DFT results

With HSE06, we obtain for In on Si's site near the interface of amorphous SiO2 on amorphous InGaZnO4 (model 2) (0.3 Å into the amorphous SiO2 from interface 1, at a site bonded to 4 O) (remark: one site in one model; includes a wider rearrangement of the stack; involves a charge at which the stack's own anions bond to each other; not converged with the cell's size; this method missed its lab check) a transition level above valence band of amorphous InGaZnO4 (+1/0) of 0.49 eV, a transition level below conduction band of amorphous InGaZnO4 (+1/0) of 2.13 eV, a transition level above valence band of amorphous SiO2 (+1/0) of 1.95 eV and a transition level below conduction band of amorphous SiO2 (+1/0) of 5.53 eV.